1. GaN (gallium nitride), Ga-site Ir (Ir_Ga), charge -1, spin 3/2, about C3v symmetry, nucleus: Ir with 4 N at 2.11 to 2.14 Å, part of the defect and with the most spin: PBEsol on HSE06 geometries (remark: transition-metal guests' couplings missed their lab check; much of the isotropic part may be the PAW potential's error; the PAW potential made test molecules' isotropic parts too large; the orbital term is left out, and may be large; the isotropic part lacks core polarization) ¹⁹³Ir isotropic hyperfine coupling constant A_iso -30.5 MHz